1. bare CoSi2(111), ending in a Si-Co-Si trilayer, surface Co atom (bonded to H and 7 Si; 0.6 Å below the adsorbate-free surface's top heavy atom) beside reacted AlH3(NMe3) (split into C3H11AlN (on Co and Si) and H (on Co)), coverage 0.91 per nm²: PBEsol ΔSCF on r2SCAN+rVV10 geometries (remark: its lab check passed, but had no case like this; other products may be lower) XPS chemical shift of Co 2p3/2 from the substrate component -0.06 eV
2. clean Co(0001), surface Co atom (bonded to 9 Co, and to O and Mo of the adsorbate; 0.1 Å below the adsorbate-free surface's top heavy atom) beside the adsorbed product of the step MoO2Cl* → MoO2* + Cl* (earlier: MoO2Cl2 dissociates at its bond to Cl), 1.19 nm⁻² coverage: RPBE ΔSCF on r2SCAN+rVV10 geometries (remark: its lab check passed, but had no case like this; the product may have lower forms; about the mean of a spin-split line) XPS chemical shift of Co 2p3/2 from the substrate component -0.08 eV